Computed values

With r²SCAN on r²SCAN+rVV10 geometries, we obtain for a Cl atom (in Cl3Hf; bonded to Hf; one of 3 alike) of the adsorbed product of the step Si-H* + HfCl4 → Si-HfCl3* + HCl on Si(100)-(2×1) with the dangling bond of every dimer atom saturated by one H (coverage 0.85 per nm²) (remark: the product may have lower forms) an atoms-in-molecules (AIM) charge on Cl in the ground state of -0.59 e and a spread of initial-state Cl 2p3/2 binding-energy shifts over like sites (maximum minus minimum) of 0.07 eV.